{"formula": "indium gallium oxide (InGaO2)", "sg": "R-3m, no. 166", "xc": "r2SCAN", "shear modulus [GPa]": 83, "Young's modulus [GPa]": 211}
{"formula": "strontium beryllium zinc silicide (Sr3Be2ZnSi3)", "sg": "Cmcm, no. 63", "xc": "r2SCAN", "density [g/cm³]": 3.55, "energy above competing phases [meV/atom]": 28, "cohesive energy [eV/atom]": 3.56, "states at Fermi level [per eV per atom]": 0.20}
{"formula": "antifluorite dimagnesium silicide", "xc": "the study of doping limits (r2SCAN, against HSE06's band edges)", "p-type doping limit above the valence-band top [eV]": -0.31, "n-type doping limit below the conduction-band bottom [eV]": -0.67}
{"formula": "Fe5CoGa2", "sg": "P4/mmm", "xc": "r2SCAN", "bulk modulus [GPa]": 168}
{"formula": "intermetallic Ti5Au4", "sg": "C2/m, no. 12", "xc": "r2SCAN", "density [g/cm³]": 11.15, "energy above competing phases [meV/atom]": 52, "cohesive energy [eV/atom]": 4.53, "states at Fermi level [per eV per atom]": 0.67}
{"formula": "Ge7O20Si3", "sg": "Cmmm, no. 65", "xc": "r2SCAN, averaged at 300 K, over all directions", "mean hole mass [mₑ]": 1.45}
{"formula": "intermetallic Tm6Ni13Zn3", "sg": "R-3m, no. 166", "xc": "r2SCAN", "density [g/cm³]": 9.81, "energy above competing phases [meV/atom]": 80, "states at Fermi level [per eV per atom]": 0.41}
{"formula": "AlLiN4Si2", "sg": "Pc, no. 7", "xc": "r2SCAN+rVV10", "shear modulus [GPa]": 132, "Young's modulus [GPa]": 321}
{"formula": "BeAl2O4", "sg": "P-3m1", "xc": "DD-RSH-CAM", "calculated excess of the least direct gap over the band gap by DD-RSH-CAM [eV]": 0.00}
{"formula": "titanium lead boride (TiPbB)", "sg": "Cmmm, no. 65", "xc": "r2SCAN", "volume [Å³ per atom]": 17.0}
{"formula": "BaBi4KPtRh3", "sg": "P1, no. 1", "xc": "r2SCAN+rVV10", "density [g/cm³]": 10.20, "cohesive energy [eV/atom]": 4.07, "states at Fermi level [per eV per atom]": 0.543}
{"formula": "SnAs", "sg": "C2/m", "xc": "HSE06 with spin-orbit coupling", "calculated band gap [eV]": 0.51}